First-principles data

According to DFT (r2SCAN), an O atom (neighbours Zn at 2.09 Å (which has 4 O), In at 2.14 Å (4 O), In at 2.15 Å (6 O), In at 2.33 Å (5 O); 2.88 Å from the defect) at an O vacancy (charge +1; the missing O was bonded to 4 In; nearest metals In at 2.1 Å, In at 2.2 Å, In at 2.5 Å, In at 2.6 Å and In at 3.6 Å) in In-Ga-Zn oxide (amorphous, 3:1:1 metal atomic ratio) (remark: a learned potential made the glass; the structure isn't a minimum in HSE06; this form is never the stable one in HSE06) has an atomic s spin population ρs in the PAW sphere of 0.004 electrons and an on-site p spin magnetisation within the PAW radius of 0.058 electrons.
At the ωB97M-V/SMD//B3LYP-D4 level, the formation of H₂O and GeH(OH)₂(SiH₃) from H₂O₂ and GeH₂(OH)(SiH₃) in aqueous solution (1 M undissociated species in pure water, implicit solvent only) (remark: checked against only a few measurements) shows a reaction free energy at 25 °C of -375.3 kJ mol⁻¹ and a ΔE_rxn (electronic) of -392.7 kJ mol⁻¹.
At the DFT-PBEsol level, Ga-vacancy-assisted migration of Ga-site Be in wurtzite GaN (path: the lowest for long-range travel within one plane, charge -4) (remark: the pair may not be bound; a rival form or path lies close; not checked against measurements) shows a minimum eigenvalue of ΔPij = Pij(saddle) − ⟨Pij(ground state)⟩, averaged over orientations, P being the elastic dipole tensor (positive for expansion) of 3.5 eV, a second-largest eigenvalue of the migration dipole tensor P_sad − ⟨Pgs⟩, ground state averaged over its orientations, positive sign for dilation of 7.6 eV and a largest eigenvalue of ΔPij = Pij(saddle) − ⟨Pij(ground state)⟩ averaged over orientations (positive for lattice expansion) of 10.2 eV.
At the DFT (r2SCAN) level, Bi solute atom at an Ir lattice site, coherent TB on (111), in cubic Ir (space group Fm3̄m, cubic) (remark: this method missed its lab check) shows a Δγ per 1% of sites (dilute random solution estimate) of -6.2 mJ/m².
According to r2SCAN+rVV10, a C atom (in C5MoO5; bonded to O and Mo, and to 2 Ru of the surface; one of 2 alike) of reacted Mo(CO)6 (split into C5MoO5 (on Al and Ru) and CO (on Al and Ru)) on clean RuAl(110) slab (areal coverage of 1.00 per square nanometer) (remark: other products may be lower) has a C–O bond length of 1.23 angstrom, a C–Mo bond length of 2.04 angstrom, a d_min(C_ads–Ru_surf) of 2.15 angstrom, a largest C(adsorbate)–Ru(surface) bond distance of 2.35 angstrom and a height z (z = 0 at the top heavy atom of the adsorbate-free surface) of 1.8 angstrom.
At the transition-state theory on rev-vdW-DF2//r2SCAN+rVV10 level, the reaction O-H* + Ru(EtCp)2 → O-Ru(EtCp)* + EtCpH (Ru(EtCp)2 = bis(ethylcyclopentadienyl)ruthenium) at a full inhibitor layer of (diethylamino)trimethylsilane (bound by SiMe3(NEt2) + H* → SiC3H9* + C4H11N; 2.8 per nm²), less one molecule per cell, on amorphous SiO2 with 4.1 OH per nm² (1.45 nm² cell, gas at 10 Pa) (remark: not checked against measurements; one patch of a glass that a learned potential made; the slab has a lower form; with estimated vibrations) shows a log10 of the site-normalized net reaction rate in s⁻¹ at 150 °C, with competing channels neglected of -23.7, a log10 of the site-normalized net reaction rate in s⁻¹ at 250 °C, with competing channels neglected of -19.8 and a log10 of the site-normalized net reaction rate in s⁻¹ at 350 °C, with competing channels neglected of -17.1.
According to r2SCAN+rVV10, a single Mo adatom on the Ta_0.75Mg_0.25 top layer of Ta(110) (remark: this method missed its lab check on metal adatoms; the adatom is metastable, as it's lower once it enters or rearranges the surface; the added element's arrangement is assumed) has an energy change on adsorbing an isolated atom on the surface (negative if bound) of -4.633 eV.
According to transition-state theory on r2SCAN+rVV10, the reaction MoCl5 → MoCl4* + Cl* at a full inhibitor layer of pyridine (bound by pyridine → C5H4N* + ½ H2; 4.6 per nm²), less one molecule per cell, on bare Mo(110) (1.54 nm² cell, gas at 10 Pa) (remark: not checked against measurements; an upper limit; with estimated vibrations) has a log10 of the reaction probability at 400 °C of 0.0.
According to LAK on r2SCAN geometries, an O atom (bonded to 2 In, 1 Ga and 1 Zn; to 2 In and 1 Ga without the defect; 3.72 Å from the defect) at interstitial H (charge +1; as a hydroxyl; nearest metals Zn at 2.3 Å, Zn at 2.3 Å, Zn at 2.5 Å, In at 2.6 Å and In at 2.7 Å) in amorphous In-Ga-Zn oxide (In:Ga:Zn = 3:1:2) (remark: such values missed their lab check; a learned potential made the glass) has a ¹⁷O NMR quadrupolar coupling parameter C_Q of 3.33 MHz.
According to HSE06 (relaxed in HSE06), an O vacancy in amorphous In-Ga-Zn oxide (In:Ga:Zn = 5:1:6) (162-atom sample no. 3, Fermi level at the conduction band minimum, against ½O2) (remark: a learned potential made the glass; not checked against measurements) has a formation energy E^f[X^q] of the lowest-energy site, q = +2 of 1.53 eV and a formation energy E^f[X^q] of the lowest-energy site, q = 0 of 2.37 eV.
According to PBE0-D3(BJ), gaseous SeBr2 has a coordination bond length Se-Br, central atom to ligand of 2.300 angstrom, an IAO partial charge of the central Se atom of 0.22 e and a Bader charge of the central Se atom of 0.37 e.
At the binary-encounter-Bethe (BEB) theory on Hartree-Fock orbitals with an ωB97M-V threshold level, gaseous GaMe3(NMe3) (name: trimethyl(trimethylamine)gallium) (remark: not checked against measurements) shows a peak electron-impact total ionization cross section (TICS) of 22.7 Å² and an electron energy at the ionization cross section maximum of 75 eV.
At the ωB97M-V//r2SCAN+rVV10 level, the ligand transfer F* + SiHCl(CH3)2 → Cl* + SiHF(CH3)2, which hands Cl to a top Al atom (originally bonded to 4 F and 2 O) on amorphous AlOF (1.39 nm² cell) (remark: r2SCAN+rVV10 missed its lab check on barriers; one site of one small amorphous model; the starting site has a lower form) shows a forward activation barrier starting from the adsorbed reactant of 1.09 eV, a transition-state energy vs. reactants at infinite separation of 0.30 eV, a reverse activation energy from the adsorbed products of 1.55 eV and a maximum energy climb along the path through desorption, from any state to a later one of 1.15 eV.
At the HSE06 on r2SCAN geometries level, a Zn atom (with a share of the trapped electrons; neighbours O at 1.99, 2.04, 2.04 and 2.19 Å; nearest metal In at 2.67 Å; 2.19 Å from the defect) at an O vacancy holding one H (charge -1; as H on metal; the missing O was bonded to 2 In, 1 Ga and 1 Zn; nearest metals In at 2.1 Å, Ga at 2.1 Å, Zn at 2.2 Å, In at 2.3 Å and Zn at 3.3 Å) in amorphous InGaZnO4 (remark: such values missed their lab check; a learned potential made the glass; it may ionize in a larger cell; metals trap two of the electrons, and in HSE06 such forms are almost never as stable as charge +1) shows a zinc-67 quadrupolar coupling C_Q of 9.6 MHz and a quadrupole asymmetry parameter η of 0.45.
According to BEEF-vdW on rev-vdW-DF2 geometries, an ordered monolayer of the thiol C6H6S (R-SH → RS* + ½ H2, R = phenyl) on Cu(111) (clean surface) (packing density 5.21 molecules/nm², 2 per supercell) (remark: this kind of calculation missed its lab check; without the metal adatoms that real thiolates bind; such changes were mostly too negative) has a work function shift ΔΦ on coating of -1.41 eV.
According to DFT (r2SCAN), the coherent (111) twin boundary in cubic Ge (space group Fd3̄m, cubic) (at a hole carrier density nh of 10×10^20 cm^-3) (remark: not checked against measurements) has a fault energy per unit area of 33.8 mJ/m².
At the TASK level, V_O near the a-Al₂O₃/a-InGaZnO₄ interface (site with 2 In and 2 Zn neighbors in amorphous InGaZnO₄, 1.6 Å away from interface 2) (remark: one site in one model; shallow levels aren't counted; includes a wider rearrangement of the stack; a lower structure may be missing) shows a preferred charge state for a Fermi level at the valence band top of amorphous InGaZnO₄ of 2 e and a stable defect charge for the Fermi level at the bottom of the conduction band of amorphous InGaZnO₄ of 0.00 e.
According to HISS, an O vacancy with added H near the interface of amorphous Al2O3 on amorphous InGaZn4O7 (2.2 Å into the amorphous InGaZn4O7 from interface 1) (remark: one site in one model; a lower structure may be missing; the passivant doesn't stay bonded at the defect; not checked against measurements) has a detachment energy of hydrogen as a free atom, with the charge state staying at +2 of 2.43 eV.
At the rev-vdW-DF2 level, the dissociation step *CCHOH → *CHC + *OH on the (0001) facet of Ru shows a dTS(C-O), breaking bond of 2.13 angstrom, an imaginary frequency of the transition state (magnitude, rigid slab) of 286 1/cm, a transition-state net Bader charge of the adsorbate of -0.88 e and a ΔZPE‡ (forward) of -0.11 eV.
According to LDA on r2SCAN+rVV10 geometries, a free-standing (001) slab of monoclinic (P21/c) HfO₂ with 6 cation layers (2×1 cell, bare, doped with 1 Si for Hf per 53 Å² cell, dopants in the second cation layer) (remark: the same calculation in r2SCAN+rVV10 missed its lab check) has an E_seg(Si) relative to a mid-film site (negative means segregation is preferred) of -0.449 eV per Si.
At the HSE06 (partly with r2SCAN force constants) + T-matrix and Boltzmann transport level, As on O's site in wurtzite ZnO (space group P63mc) (neutral, 1 unpaired electron, averaged over directions) (remark: the same calculation in r2SCAN missed its lab check; leaves out scattering by the defect's spin or reorientation) shows a κph (T = 300 K, n_def = 1 × 10¹⁷ cm⁻³) of 54.0 W/m-K, a κ_lat(300 K) at a defect concentration of 1×10¹⁸ cm⁻³ of 52.5 W/m-K, a κph (T = 300 K, n_def = 1 × 10¹⁹ cm⁻³) of 43.9 W/m-K, a lattice thermal conductivity κL (300 K, 1e20 defects/cm³) of 24.9 W/m-K and a κL at 300 K with 1 × 10²¹ defects/cm³ of 8.83 W/m-K.
At the HSE06 ΔSCF level, a Si atom (bonded to 1 O at 1.65 Å and 3 Si at 2.34 to 2.38 Å; 5.0 Å from the defect's centre; 2.3 Å into the Si from the interface) at interstitial H (charge 0; spin moment 1 μB; 0.4 Å into the Si from the interface) in a stack of Si4O5N2 on Si(001) (remark: atoms' shifts narrowly missed their lab check; one small model of the interface; the mean of any spin-split line; the frozen core made Si's shifts 12% too large in test molecules) shows a Si 2p core-level shift (CLS) referenced to the same atom in the defect-free cell of -0.02 eV.
At the LAK on r2SCAN geometries level, an O atom (neighbours Zn at 1.97 Å (which has 4 O), In at 2.02 Å (4 O), In at 2.23 Å (6 O), In at 2.48 Å (6 O); 2.42 Å from the defect) at an O vacancy (charge +1; the missing O was bonded to 2 In and 2 Zn; nearest metals Zn at 1.8 Å, Zn at 1.9 Å, In at 2.0 Å, In at 2.4 Å and Ga at 3.7 Å) in In-Ga-Zn oxide (amorphous, 2:1:1 metal atomic ratio) (remark: not checked against measurements; a learned potential made the glass; it may ionize in a larger cell; this form is never the stable one in HSE06) shows a ¹⁷O isotropic hyperfine coupling constant of -50.4 MHz, a ¹⁷O HFC tensor principal value of least magnitude of -41.7 MHz, an intermediate-magnitude principal component of the oxygen-17 hyperfine interaction of -42.4 MHz and a principal value of A(¹⁷O) with the largest magnitude of -67.2 MHz.
According to r2SCAN+rVV10, the reaction HfCl4 → HfCl3* + Cl* at a full inhibitor layer of ethanol (bound by EtOH → C2H5O* + ½ H2; 5.4 per nm²), less one molecule per cell, on bare Co(0001) (1.47 nm² cell) (remark: the inhibitors move aside, over an unknown barrier; the reference layer relaxed to a lower form) has a Bader charge on the reacting Hf atom in the transition state of 2.30 e and a Bader charge on the reacting Cl atom in the transition state of -0.58 e.